First-principles data

ferromagnetic Co(0001) with subsurface interstitial H, most favorable subsurface site in the top 2.15 Å for the most weakly adsorbed atom at a coverage of 10.5 H atoms per nm² (5 per supercell), the rest left on the surface
functional: rev-vdW-DF2
maximum displacement of a substrate atom due to all H atoms in the supercell: 0.08 Å
lattice distortion energy of the host per cell, induced by all H atoms together: 0.12 eV

Pd<sub>2</sub>Al<sub>3</sub> (P-3m1), (O<sub>i</sub>–V<sub>Al</sub>) defect complex, Al vacancy at Wyckoff 1a
functional: RPBE + defect scattering theory
remark: not checked against measurements; only metastable, as the same atoms are lower as a pair
isotropic average of the dilute-limit defect resistivity per at.%: 31.8 μΩ cm per at.%

In-Ga-Zn oxide (amorphous, 3:1:1 metal atomic ratio), O atom (bonded to 1 In and 2 Ga; 3.69 Å from the defect) at interstitial H (charge +1; as a hydroxyl; nearest metals Zn at 2.4 Å, Zn at 2.4 Å, In at 2.7 Å, In at 2.9 Å and Ga at 3.0 Å)
functional: r2SCAN
remark: such values missed their lab check; a learned potential made the glass
¹⁷O quadrupolar coupling constant C_Q: 5.54 MHz
EFG asymmetry parameter η: 0.56

a-In-Zn-O (cation ratio In:Zn = 1:3), O atom (neighbours Zn at 1.98 Å (which has 4 O), Zn at 1.98 Å (4 O), In at 2.07 Å (5 O), Zn at 2.14 Å (5 O)), pristine structure from quench run 4, 1 eV line broadening, absolute energy scale set by the measured peak of ZnO
functional: r2SCAN with a full core hole
remark: not checked against measurements; a learned potential made the glass
O K-edge XAS peak cross-section (1st of 2 peaks): 0.99 Mb
σ<sub>peak</sub> (O K-edge, 2nd of 2 peaks): 0.85 Mb

antipolar Pbca ZrO<sub>2</sub> co-doped with 3.12% V on the cation sublattice and 1.56% N on the anion sublattice, no applied stress, one SQS realization with cell contents Zr<sub>31</sub>VO<sub>63</sub>N
functional: r2SCAN+rVV10
remark: not checked against measurements
E − E_Pca2_1: -8.2 meV per formula unit

gaseous Zr(NHtBu)(OMe)3⁻, doublet, anion of: (tert-butylamido)trimethoxozirconium
functional: ωB97X-D3(BJ)
remark: the ion is at best metastable
E<sub>ZPE</sub>: 7.071 eV

crystalline Ni (Fm-3m), etch reaction Ni(s) + 2 CO(g) → Ni(CO)2(g)
functional: rev-vdW-DF2//r2SCAN+rVV10
remark: not checked against measurements
overall reaction energy per atom removed: 0.05 eV

N at a subsurface interstitial site of Sc-terminated ScSi(010), a, b, c with c < a < b, 1.7 atoms of N per nm², most favourable site 2.15–4.3 Å beneath the surface
functional: rev-vdW-DF2
remark: run without spin, though it may be magnetic
wavenumber ν̃ of the lowest of three localised nitrogen vibrations in a static lattice: 282 cm^-1
middle of the three vibrational frequencies of N (host atoms fixed): 433 cm^-1
vibrational wavenumber of N in the frozen host (highest of its three modes): 513 cm^-1